First-principles data

Crystal & Symmetry & System & Method & Remark & Result \\
\hline
UMn2Ge2 & I4/mmm & +3.6% (001) biaxial strain & PBEsol+SOC & doubtful: the run may have ended in a false, metastable or unconverged electronic or spin state & largest absolute orbital contribution to an atom's magnetic moment 1.973 Bohr magnetons \\
Pb3Mg2Se5 & R-3m & +2% (11-20) biaxial strain & hybrid DFT (HSE06) & - & theoretical bandgap 0.66 eV \\
ZnTl3AsSe4 & P1 & -1% biaxial strain in the (001) plane & DFT (PBEsol) & doubtful: the gap is so narrow that the bands may be crossed or inverted & theoretical bandgap 0.07 eV \\
Ca3Cu2Be2P4 & P-3m1 & - & DFT (r2SCAN) & - & DOS near EF (about ±0.4 eV) 0.135 states/eV per atom; Hill-averaged shear modulus GH 57.46 GPa; E_Hill 140.1 GPa; second-order elastic constant C11 182.5 GPa; second-order elastic constant C12 46.86 GPa; second-order elastic constant C13 40.82 GPa \\
Mo2O2ICl7 & P1 & +1.5% (100) biaxial strain & TPSSh & - & theoretical minimum direct band gap 1.223 eV \\
TiIrSi & Pnma & - & DFT (r2SCAN) & - & DOS near EF (about ±0.4 eV) 0.608 states/eV per atom; Hill-averaged shear modulus GH 112.5 GPa; E_Hill 289.4 GPa; Poisson's ratio (Voigt–Reuss–Hill average) 0.286; vL (polycrystal) 6.048 km s⁻¹; transverse wave speed cT in a polycrystalline solid 3.311 km s⁻¹ \\
AuCu2Ag & P4/mmm & - & DFT (LDA) & - & ΔHf 0.00 eV per atom \\
HfV2N2 & Immm & - & r2SCAN+SOC & - & ΔHf -1.30 eV per atom \\
Ru3CoAgAl4 & Fmm2 & +2.4% biaxial strain in the (001) plane & hybrid DFT (HSE06) & - & net magnetic moment μ 0.33 μ_B/atom \\
Ag2CuAl & P4/mmm & - & DFT (PBEsol) & - & DOS near EF (about ±0.2 eV) 0.292 states/eV per atom; Fermi-surface average of vF 11.28 10⁵ m/s; Hill-averaged shear modulus GH 37.82 GPa; E_Hill 103.3 GPa; second-order elastic constant C11 157.9 GPa; second-order elastic constant C12 113.3 GPa \\
In2Al4N5As & P3m1 & - & PET-OMat-S (machine-learned potential) & - & second-order elastic constant C44 33.34 GPa; Poisson's ratio (Voigt–Reuss–Hill average) 0.335; vL (polycrystal) 6.356 km s⁻¹; transverse wave speed cT in a polycrystalline solid 3.163 km s⁻¹; Debye temperature from elastic wave velocities 437.9 K \\
BeZn2SeTe2 & P3m1 & - & PET-OMAD-S (machine-learned potential) & without LO-TO splitting & top zone-centre optical mode 508 cm-1 \\
ScNiAl2 & Cmcm & - & DFT (r2SCAN) & - & a-axis length 3.986 Å; unit-cell parameter b 9.515 Å; lattice constant c 6.653 Å; density 4.149 g/cm3; mean distance to the closest neighbouring atom 2.467 Å; shortest center-to-vertex distance in the Ni coordination polyhedron 2.413 Å \\
CdSnSTe & R3m & - & PET-OMat-S (machine-learned potential) & - & bulk elastic modulus 40 GPa \\
Cr3Fe2Ni2 & Imm2 & at p = 15 GPa & PET-OMat-S (machine-learned potential) & - & volume 10.4 Å^3/atom \\
Re3S5Se & P3m1 & - & DFT (LDA) & - & DOS near EF (about ±0.2 eV) 0.982 states/eV per atom \\
LiBiSi2O6 & R3 & - & G0W0+BSE & - & n(589 nm) with excitonic effects 2.153 \\
NaInBi & P1 & - & PET-OMAD-S (machine-learned potential) & without LO-TO splitting & top zone-centre optical mode 165 cm-1 \\
M-type LuTaO4 & C2/c & +2% (100) biaxial strain & hybrid DFT (HSE06) & - & theoretical minimum direct band gap 5.923 eV; hole effective mass (harmonic mean over directions) 1.651 m_e; strain energy Es 9.281 meV/atom; mean in-plane stress (negative in compression) 6.027 GPa \\
Rb2TiCl5 & P4/mmm & - & SevenNet-l3i5 (machine-learned potential) & without LO-TO splitting & top zone-centre optical mode 307 cm-1 \\
V3Mo5 & P4/mmm & - & PET-OMat-S (machine-learned potential) & - & bulk elastic modulus 227 GPa \\
MoIr3Pt4 & I4/mmm & - & DFT (r2SCAN) & - & volume 14.9 Å^3/atom \\
Pb2SnS3 & Immm & initial space group Imm2 & DFT (PBEsol) & - & bulk elastic modulus 60 GPa \\
CSe2 & Pnma & at p = 2 GPa & r2SCAN+D3(BJ) & - & volume 24.7 Å^3/atom \\